{"compound": "monoclinic NaTaS₃", "space_group": "Cc, monoclinic", "system": "at 2 GPa", "method": "MACE-MPA-0 (machine-learned potential)", "enthalpy relative to the R3m phase [meV per atom]": -69.05}
{"compound": "wurtzite-derived zinc silicon nitride", "system": "at 5 GPa", "method": "r²SCAN", "enthalpy relative to the R3m phase [meV per atom]": -334.9}